DFT results

CO2 (carbon dioxide) (R-3m, #166) by r2SCAN+rVV10 => formation energy -1.37 eV per atom
silver copper platinum oxide (AgCu5Pt6O12) (P2/m, #10) by r2SCAN => formation energy -0.62 eV per atom
sodium gallium sulfide (NaGaS2) (C2, #5) by r2SCAN+rVV10 => formation energy -1.14 eV per atom
ThMo2O8 (I4/m) by r2SCAN => formation energy -2.69 eV per atom; vs measured: ThMo2O8 (phase not stated): formation enthalpy -2742.2 kJ/mol (298.15 K, solution calorimetry)
Zn15Sr8SiP16 (P3m1, #156) by LAK => formation energy -0.78 eV per atom
hafnium molybdenum germanide (Hf4MoGe3) (I4/mcm, #140) by r2SCAN => formation energy -0.64 eV per atom
cesium iridium gallium germanide (CsIr4Ga2Ge2) (I4/mmm, #139) by r2SCAN+rVV10 => formation energy -0.32 eV per atom
Cs2AgSbTe4 (Fddd) by r2SCAN+rVV10 => formation energy -0.59 eV per atom
yttrium palladium silicide (Y6Pd16Si7) (Fm-3m, #225) by r2SCAN => formation energy -0.91 eV per atom
Pd-Au-Sn compound Pd5AuSn2 (P4/mmm, #123) by r2SCAN => formation energy -0.42 eV per atom
CaO2 (calcium peroxide) (Pnnm, #58) by r2SCAN+rVV10 => formation energy -2.15 eV per atom; vs measured: CaO2 (C11, I4/mmm): formation enthalpy -652.7 kJ/mol (298.15 K)
L12 uranium trialuminide by r2SCAN => formation energy -0.28 eV per atom; vs measured: formation enthalpy -27.3 kcal/mol, or -0.296 eV/atom (298 K)